Compound; Symmetry; Functional; Remark; B/G ratio; Longitudinal wave velocity [km s⁻¹]; Transverse wave speed cT [km s⁻¹]; Average sound speed v_avg [km s⁻¹]; T_Debye [K]; κph,min [W/m·K]
PtZr5; P4/mmm; r2SCAN meta-GGA; metallic, and in good metals electrons carry most of the heat; 2.57; 4.44; 2.25; 2.52; 269; 0.64
KNaLaTaO5; P4/nmm; r2SCAN meta-GGA; -; 2.06; 4.88; 2.65; 2.95; 353; 0.91
dolomite-type SrSnB2O6; -; r2SCAN meta-GGA; -; 2.24; 6.46; 3.42; 3.82; 498; 1.4
SnN2H4F2; C2/m; r2SCAN+rVV10; -; 2.51; 4.25; 2.17; 2.43; 345; 1.1
Ga2(SeO3)3; P63/m; r2SCAN meta-GGA; -; 2.15; 4.84; 2.59; 2.90; 331; 0.82
Sn2Al4La3; C2/m; r2SCAN meta-GGA; metallic, and in good metals electrons carry most of the heat; 1.35; 4.95; 3.02; 3.33; 333; 0.69
Cd2Hg2MgSe5; I-4m2; r2SCAN+rVV10; -; 3.75; 3.41; 1.51; 1.71; 167; 0.39
FeTaB3; Cmcm; r2SCAN meta-GGA; metallic, and in good metals electrons carry most of the heat; 1.27; 7.35; 4.56; 5.03; 726; 2.2
AuPdMg4La2; Amm2; r2SCAN meta-GGA; metallic, and in good metals electrons carry most of the heat; 2.12; 3.96; 2.13; 2.38; 245; 0.55
Sr6SeS5; C2/m; r2SCAN+rVV10; -; 1.51; 5.11; 3.03; 3.36; 330; 0.68
AuBaGe; P213; r2SCAN meta-GGA; metallic, and in good metals electrons carry most of the heat; 2.79; 3.21; 1.58; 1.78; 175; 0.39
Al3Au6La; P1; r2SCAN meta-GGA; metallic, and in good metals electrons carry most of the heat; 3.77; 3.48; 1.54; 1.74; 192; 0.50
Ti4CoS8; C2/m; r2SCAN meta-GGA; metallic, and in good metals electrons carry most of the heat; 1.33; 5.90; 3.62; 3.99; 456; 1.1
LaBi2Cu2O4Te2; I4/mmm; r2SCAN+rVV10; metallic, and in good metals electrons carry most of the heat; 1.94; 3.74; 2.07; 2.30; 257; 0.62
HfSc3GeSi7; Pmm2; r2SCAN meta-GGA; metallic, and in good metals electrons carry most of the heat; 1.26; 6.57; 4.08; 4.50; 523; 1.3
Cd2BiAg3O6; C2/m; r2SCAN meta-GGA; -; 4.85; 4.17; 1.68; 1.90; 226; 0.67
Cr5Ge3; I4/mcm; r2SCAN meta-GGA; metallic, and in good metals electrons carry most of the heat; 1.55; 4.78; 2.81; 3.12; 379; 0.96
Ca8Sr3Ba; Cm; r2SCAN meta-GGA; metallic, and in good metals electrons carry most of the heat; 2.06; 3.42; 1.86; 2.07; 170; 0.30
Ca2N2S; C2/c; r2SCAN meta-GGA; -; 1.97; 6.32; 3.48; 3.87; 445; 1.1
Au5GeBi; P4/mmm; r2SCAN meta-GGA; metallic, and in good metals electrons carry most of the heat; 11.3; 2.80; 0.79; 0.90; 97; 0.32
CaAsS3; P21/c; r2SCAN meta-GGA; -; 2.01; 4.31; 2.36; 2.63; 273; 0.61
C26H40O2; P-1; r2SCAN+rVV10; -; 2.38; 4.25; 2.21; 2.47; 371; 1.2
Pt2RhMg6; P-3m1; r2SCAN meta-GGA; metallic, and in good metals electrons carry most of the heat; 2.97; 4.22; 2.03; 2.28; 266; 0.70
Ba3Al2As4; C2/c; r2SCAN+rVV10; -; 2.39; 3.83; 1.98; 2.22; 213; 0.45
GaPt6Sb; P4/mmm; r2SCAN meta-GGA; metallic, and in good metals electrons carry most of the heat; 4.05; 4.08; 1.76; 1.98; 236; 0.67
Sr(OH)Cl; P63mc; r2SCAN meta-GGA; -; 2.28; 4.49; 2.36; 2.64; 297; 0.73
Cu2SiTe2Se; Cmc21; r2SCAN meta-GGA; -; 2.15; 4.21; 2.26; 2.52; 260; 0.58
TaSeO5; P1; r2SCAN meta-GGA; -; 1.84; 3.54; 1.99; 2.21; 264; 0.67
ThCr2Si2-type Co2PrSi2; -; r2SCAN meta-GGA; metallic, and in good metals electrons carry most of the heat; 1.43; 5.99; 3.60; 3.99; 474; 1.2
YIr2Zn3; P6/mmm; r2SCAN meta-GGA; metallic, and in good metals electrons carry most of the heat; 3.11; 4.40; 2.09; 2.35; 272; 0.72
InNi2Lu2; Cmmm; r2SCAN meta-GGA; metallic, and in good metals electrons carry most of the heat; 2.10; 3.84; 2.07; 2.31; 258; 0.62
Cu2AlCrO4; P-3m1; r2SCAN+U; -; 2.48; 7.14; 3.66; 4.09; 559; 1.7